Simulation summary

[r2SCAN shifted to the HSE06 gap] NaCa2IO6 (P21/c): energy at which direct absorption first reaches 1 per micrometre = 5.38 eV, theoretical absorption edge offset above Eg = 0.48 eV, energy at which direct absorption first reaches 10 per micrometre = 5.84 eV, absorption coefficient at 589 nm from direct transitions = 0.00 per μm, ideal solar cell efficiency η (thickness L = 0.5 μm, direct absorption) = 0.0 %
[r2SCAN+rVV10 shifted to the HSE06 gap] CuBe2Cl6 (C2/c): energy at which direct absorption first reaches 1 per micrometre = 2.94 eV, theoretical absorption edge offset above Eg = 0.08 eV, energy at which direct absorption first reaches 10 per micrometre = 2.97 eV, absorption coefficient at 589 nm from direct transitions = 0.00 per μm, ideal solar cell efficiency η (thickness L = 0.5 μm, direct absorption) = 5.0 %
[r2SCAN shifted to the HSE06 gap] BiBO3 (Pna21): energy at which direct absorption first reaches 1 per micrometre = 4.88 eV, theoretical absorption edge offset above Eg = 0.06 eV, energy at which direct absorption first reaches 10 per micrometre = 5.10 eV, absorption coefficient at 589 nm from direct transitions = 0.00 per μm, ideal solar cell efficiency η (thickness L = 0.5 μm, direct absorption) = 0.0 %
[r2SCAN+U+rVV10 shifted to the HSE06 gap] Co5(TeO3)4Br2 (C2/c): energy at which direct absorption first reaches 1 per micrometre = 4.05 eV, theoretical absorption edge offset above Eg = 0.11 eV, energy at which direct absorption first reaches 10 per micrometre = 4.44 eV, absorption coefficient at 589 nm from direct transitions = 0.00 per μm, ideal solar cell efficiency η (thickness L = 0.5 μm, direct absorption) = 0.0 %